Simulation summary

DD-RSH-CAM predicts that interstitial W in Mg3CdTe4 (space group P-43m) (an ordered alloy) has a distance from the W atom to its nearest neighbour, Te (charge +3) of 2.94 Å, a distance from the W atom to its nearest neighbour, Te (charge +2) of 2.92 Å, a distance from the W atom to its nearest neighbour, Te (charge +1) of 2.87 Å and a distance from the W atom to its nearest neighbour, Cd (charge 0) of 2.71 Å.